HSE06 at r2SCAN's lattice predicts that a complex of interstitial O and Si substituting for Al (O_i–Si_Al) in sapphire (Al2O3) (charge +1, C1 symmetry) has a ⟨d(Si–O)⟩ over 2 O neighbors of the defect Si of 1.677 Å and a length of the defect's O-O bond of 1.382 Å. PBEsol at r2SCAN's lattice predicts that a complex of a vacant O site and Si substituting for Hf (Va_O–Si_Hf) in ordered Hf0.5Zr0.5O2 (Pc) (polar orthorhombic phase, Hf and Zr in alternate (001) planes, charge 0, at a 3-fold site of O, C1 symmetry) (remark: the structure may be metastable in r2SCAN) has a ⟨d(Si–O)⟩ over 2 O neighbors of the defect Si of 1.721 Å.